First-principles data

## reaction ZrCp2Cl2* + AlI3* → ZrCp2Cl* + AlClI3* on Al-terminated D023-ZrAl3(110)
rev-vdW-DF2 results
remark: this method puts whole depositions too far uphill
reaction energy for separately adsorbed reactants and products: 0.58 eV